Zr2Br5Cl [Amm2], neutral Cl vacancy, 32-atom cell, from the pure elements
functional: r2SCAN meta-GGA
remark: doubtful: it includes the strain energy of another functional's geometry
formation enthalpy: 4.40 eV

In6P2As3Sb [P-4m2], neutral Sb-on-As antisite defect (site 2 of 2), 24-atom cell, μi = μi(pure element)
functional: DFT-LDA
remark: doubtful: it includes the strain energy of another functional's geometry
formation enthalpy: 0.25 eV

Ni3AgIn2 [P-6m2], neutral Ag-on-Ni antisite defect, 36-atom cell, μi = μi(pure element)
functional: r2SCAN meta-GGA
formation enthalpy: 0.46 eV

Li3TaO4 [I-43m], neutral O vacancy (next to 5 Li and 1 Ta), 32-atom cell, μi = μi(pure element)
functional: SevenNet-l3i5 (machine-learned potential)
formation enthalpy: 6.62 eV